Calculated properties

[GGA-PBEsol] B2 RuSc (Pm-3m, no. 221): density = 7.64 g/cm³, energy above competing phases = -27 meV/atom, states at Fermi level = 0.95 per eV per atom [experiment: density = 7.4 g/cm³ (B2)]
[r²SCAN] rutile magnesium fluoride: bulk modulus = 105 GPa [experiment: bulk modulus = 99.6 GPa (rutile, isothermal, ultrasonic)]